Calculated properties

cubic Bi7Ag8TlCs16Br48 in Fm-3m, No. 225 / HSEsol / net magnetic moment 0.0 μB per atom
tetragonal AlCo2Ta2Sb in I-42d, No. 122, (112) face, ISPIN = 1 / r2SCAN+rVV10 (remark: may be polar) / surface energy 2.6 J/m²
monoclinic Ge31MoAsTe7Se24 in Cm, No. 8 / r2SCAN+rVV10 (remark: the magnetic order is undecided) / net magnetic moment 0.0 μB per atom
Rb7LiHf22Te48 in P1, interstitial Cu / r2SCAN+rVV10 / volume that one added Cu atom takes up -2.3 Å³ / change of the cell's net moment with one Cu atom added 0.00 μB
orthorhombic Lu2Pr2BaO7 in Cmc21, No. 36, (100) face, against: Si / band alignment in G0W0 (on r2SCAN's bands) (remark: from the mean of two faces 0.5 eV apart; 4f levels left out) / ionisation energy by G0W0 5.24 eV / electron affinity by G0W0 -0.89 eV / barrier for electrons from silicon by G0W0 at the most stable face 5.51 eV / barrier for holes from silicon by G0W0 at the most stable face -0.70 eV / limiting barrier from silicon by G0W0 -0.70 eV
trigonal GaRh2Fe3 in P-3m1, No. 164 / r²SCAN / net magnetic moment 1.6 μB per atom
monoclinic SnZn17Rb12S24 in C2, No. 5 / r²SCAN / density 3.80 g/cm³ / energy above competing phases 21 meV/atom / cohesive energy 3.12 eV/atom
Rb4Tl2PbHg8CdS16 in P1 / r2SCAN+rVV10 / volume 29 Å³ per atom
β-hafnium nitride bromide / r²SCAN / electronic permittivity by r2SCAN 5.31
cubic Bi5La3O12 in I-43m, No. 217 / r2SCAN+U / computed least direct gap 3.29 eV
trigonal CuPdBa6 in P-31c, No. 163, (10-11) face / r²SCAN / surface energy 0.4 J/m²
In2Se3 in R3m / r2SCAN+rVV10 / density 5.68 g/cm³ / energy above competing phases -27 meV/atom / cohesive energy 3.36 eV/atom [lab value: In2Se3 (P63/mmc): density = 5.67 g/cm³; In2Se3 (phase not stated): cohesive energy = 3.05 eV per atom (heats of formation)]
Al5Si4C4N5 in P3m1 / G0W0 with the Bethe-Salpeter equation (from r2SCAN) / energy of the lowest direct exciton by G0W0 and the Bethe-Salpeter equation 2.55 eV / computed binding energy of the exciton that the optical gap counts 0.21 eV
hexagonal RuRe2N in P-6m2, No. 187 / r²SCAN / volume 12 Å³ per atom
tetragonal AlAgI4 in P-42c, No. 112 / r2SCAN+rVV10 / volume 39 Å³ per atom
monoclinic AlGe8 in C2/m, No. 12, element: Al / r²SCAN / surface energy of the lowest termination of the easiest face 0.56 J/m² / work function of the lowest termination of the easiest face 3.57 eV / share of Al in the easiest face as seen from above 45 %
trigonal YGeTe in P-3m1, No. 164 / vdW-DF3-opt2 / net magnetic moment 0.0 μB per atom
orthorhombic VNb7O20 in Immm, No. 71 / GGA-PBEsol / density 4.40 g/cm³ / energy above competing phases 59 meV/atom
ZnWO4 in P-43m / HSE / computed band gap 6.0 eV
tetragonal ordered KHf0.75Ti2.25N4 in P4mm, No. 99, (001) face / r²SCAN / surface energy 1.3 J/m²
rhombohedral Nb2Hf6Ba7O24 in R-3m, No. 166, ion: Cu, by: interstitial, directions: 1 / a learned potential (on structures that it relaxed and DFT didn't) / migration barrier for interstitial Cu along the easiest path, by a learned potential 3.53 eV
cubic perovskite lead zirconate / an optimally tuned hybrid (PBE-based) / tuned share of exact exchange at short range 19.6 % / spread of the Wannier function that it's tuned on 2.09 Å²
rhombohedral CdMgBa3Sb2Te2 in R3m, No. 160 / r2SCAN+rVV10 / density 5.24 g/cm³ / energy above competing phases 6 meV/atom / cohesive energy 3.66 eV/atom
monoclinic LuCs3H6 in C2/m, No. 12 / HSE / formation energy -0.3 eV per atom
orthorhombic KB4CN3 in Pmm2, No. 25, (010) face / r²SCAN (remark: may be polar) / surface energy 0.6 J/m²
ScTe4 in P4/mcc / r2SCAN+rVV10 / density 5.91 g/cm³ / energy above competing phases 67 meV/atom / cohesive energy 3.50 eV/atom / states at Fermi level 0.36 per eV per atom
orthorhombic Re5WNb2N12 in Amm2, No. 38 / r²SCAN / density 11.03 g/cm³ / cohesive energy 6.18 eV/atom / states at Fermi level 0.338 per eV per atom
hexagonal barium magnesium orthosilicate in P63, No. 173 / r²SCAN / volume 15 Å³ per atom
triclinic AuSc15O40Se8 in P1, No. 1 / r²SCAN / formation energy -2.6 eV per atom
cubic WBeSr2O6 in Fm-3m, No. 225 / r²SCAN / net magnetic moment 0.0 μB per atom
MgNi2H3 in Cmce, (001) surface / RPBE / adsorption energy of H by RPBE -0.32 eV
ZrGe2 in Cmcm / r²SCAN / shear modulus 79 GPa / Young's modulus 193 GPa